Calculated properties

Ge3Si13 in Cm, neutral Ge vacancy (next to 3 Ge and 1 Si), 32-atom cell, Ge-rich
functional: PET-MAD-S 1.6 (machine-learned potential)
E_f: 3.12 eV